Simulation summary

formula, system, method, remark, result
F-43m ZnSe with [P_Se] = 1.4×10²¹ cm⁻³ (6.25% of Se sites), "periodic array of neutral dopants, at the undoped r2SCAN lattice, no spin-orbit coupling", TASK on r²SCAN geometries, not checked against measurements, "valence-band shift ΔE_v relative to the undoped crystal, aligned at the host cores 0.216 eV; fraction of spectral weight preserved at the valence band edge 89 %; P contribution to the valence band maximum 12 %; conduction-band shift ΔE_c relative to the undoped crystal, aligned at the host cores 0.162 eV; fraction of spectral weight preserved at the conduction band edge 99 %; phosphorus character of the conduction band edge 3.0 %"
4H-carborundum, "P_{Si}-Cl_{C}, in its lowest form at each charge", HSE06 hybrid DFT, not checked against measurements, "lowest of the three principal elastic dipole components, charge +2, Fermi level pinned to the VBM (positive = lattice dilation) 7.0 eV; elastic dipole P_mid (intermediate eigenvalue, positive for outward expansion of the crystal), charge +2, E_F = VBM 15.3 eV; largest elastic dipole eigenvalue at charge +2, Fermi energy at the valence-band maximum (positive if the lattice expands) 22.8 eV"
outward hopping of atomic H at the Cu(100) facet, "the most weakly bound atom of an adsorbed layer of 15.4 H atoms/nm² (9 per cell), with the others left on the surface, from its most stable site 2.15 to 4.3 Å deep to that up to 2.15 Å deep", BEEF-vdW on rescaled rev-vdW-DF2 geometries, "not checked against measurements; metastable, as a structure with another adatom moved lies lower; the saddle leads to a state with another adatom moved", overall ΔE‡ (no ZPE correction) 0.13 eV
TS3 for Al–P cleavage by H₃PO₄ in the AlP cluster model AlCl₂(H₂O)-PH₂ in aqueous solution, "3 further explicit waters, etchant at 1 mol/L, a path on which the metal first binds the new group; at this point: H transfer", ωB97M-V/SMD//B3LYP-D4, -, Wiberg bond order between the central Al and the leaving P 0.48; partial charge on the central Al from IAO population analysis 1.08 e; IAO charge on the leaving P 0.24 e
monoclinic HfO₂(001) slab supported on non-crystalline SiO₂, O atom (bonded to 2 Si at 1.61 to 1.67 Å with an angle of 131°; 3.4 Å from the defect's centre; 2.7 Å into the amorphous SiO2 from the interface) at an O vacancy with added 2 F (charge 0; 0.1 Å into the amorphous SiO2 from the interface) in a stack, PBEsol ΔSCF on HSE06 geometries, atoms' shifts narrowly missed their lab check; one small model of the interface; atoms move off their sites, "O 1s CLS vs. the same atom with the defect absent -0.03 eV; O 1s chemical shift due to initial-state effects, relative to the same atom in the defect-free system -0.15 eV; final-state (screening) contribution to the O 1s binding energy shift relative to the same atom in the defect-free structure 0.12 eV"
"CO₂/Pd(111), clean surface", "coverage 0.95 per nm², intact", r²SCAN+rVV10, -, minimum nonbonded O(ads)···Pd(surf) distance 2.96 angstrom; largest Δr(C–O) upon adsorption 0.002 angstrom
F-43m GaP with [Mg_Ga] = 1.5×10²¹ cm⁻³ (6.25% of Ga sites), "periodic array of neutral dopants, at the undoped r2SCAN lattice, no spin-orbit coupling", LAK on r²SCAN geometries, not checked against measurements, energy difference between the valence band edge and the Fermi level (E_v − E_F) 0.281 eV; conduction band edge energy measured from the Fermi level 2.535 eV
bixbyite yttrium sesquioxide, "Co_{Y} defect, charge -2, spin 1, on the Y site with 6 O at a mean 2.28 Å, about C1 symmetry, nucleus: Y with 6 O at 2.23 to 2.34 Å, 3.28 Å from the atom with the most spin", PBEsol on HSE06 geometries, -, spin-up minus spin-down electron count in the atom's Voronoi cell -0.029 electrons